| crystal | system | functional | remark | quadrupole coupling C_Q of ⁷¹Ga [MHz] | field-gradient asymmetry η |
|---|---|---|---|---|---|
| amorphous Ga2O3 | Ga atom (bonded to 4 O at 1.81 to 1.93 Å) (the higher in coupling of 2 such), defect-free, quenched sample 2 | DFT-r2SCAN | such values missed their lab check; a learned potential made the glass | 22.4 | 0.61 |